Calculated properties

Formula; Space group; Method; Result
Ag2Al2S3O; Pc; GGA-PBEsol; "polycrystalline longitudinal sound velocity 4.464 km s⁻¹; isotropic aggregate V_S 2.134 km s⁻¹; Debye characteristic temperature from elastic data 269.6 K"
rhombohedral Lu2Mn3Fe; R-3m, No. 166; r²SCAN; computed bandgap 0.00 eV